DFT results

Task: estimate the DFT-PBEsol result for the band of the antisymmetric N-H stretch of NH2 bonded to Hf and Si (mixed with the N-H stretch of weakly hydrogen-bonded NH bonded to two Si; one mode per cell) at the reacting site after the step N-H* + Hf(NEtMe)4 → N-Hf(NEtMe)3* + HNEtMe on β-Si$_3$N$_4$(0001) functionalized with NH$_2$ at 6.0/nm² and NH at 6.0/nm² (cell area 1.5 nm²) (remark: not checked against measurements; the product may have lower forms).
Answer: IR intensity per cell with the field normal to the surface 1.7 km/mol

Q: What does DFT-PBEsol give for the band of the bend of SeH bonded to Si (one mode per cell) at the reacting site after the step H2Se(g) → SeH* + H* (at the two atoms of one dimer (bare Si and bare Si)) on otherwise Cl-passivated Si(001)-(2×1) surface (cell area 2.4 nm²) (remark: not checked against measurements; the product may have lower forms)?
A: The IR intensity per cell with the field normal to the surface is 0.0 km/mol.

Q: What does rev-vdW-DF2 give for the band of the bend of OH bonded to Si (mixed with the Si-O stretch of OH bonded to Si; motion of the slab's own bonds; the higher in wavenumber of 2 such; one mode per cell) at the reacting site before the step O-H* + SiH2I2 → O-SiH2I* + HI on amorphous SiO2 with 4.1 OH per nm² (1.5 nm² cell) (remark: not checked against measurements; one small patch, and a learned potential made the glass; less sure, as it couples to atoms that were held)?
A: The IR intensity per cell with the field normal to the surface is 87 km/mol.

Q: What does rev-vdW-DF2 give for the band of the antisymmetric Mo-O stretch of O bonded to Mo (mixed with the bend of OH bonded to Ge; one mode per cell) at the reacting site after the step O-H* + MoO2Cl2 → O-MoO2Cl* + HCl on Ge(100)-(2×1) with 0.5 ML OH and 0.5 ML H (one of each on every dimer, OH all on one side of the row) (cell area 1.3 nm²) (remark: not checked against measurements; the product may have lower forms)?
A: The IR intensity per cell with the field normal to the surface is 95 km/mol.